ZrHfSr₂O₆ (Fm3̄m, No. 225); r2SCAN (remark: doubtful); hole mass (harmonic mean over directions): 1.261 m_e
HgZnTe2 (P3m1); PBE; lowest optical phonon at the zone centre (negative if imaginary): 27.28 cm⁻¹